LaAg2Zn2 (I4/mmm); r²SCAN; permittivity at 633 nm (ε1): -9.5; permittivity at 633 nm (ε2): 12
C₁₆H₂₀Cl₂CuN₈O₆ (P1̄); r2SCAN+rVV10; energy above hull: 189 meV/atom; cohesive energy: 4.74 eV/atom; density: 1.90 g/cm³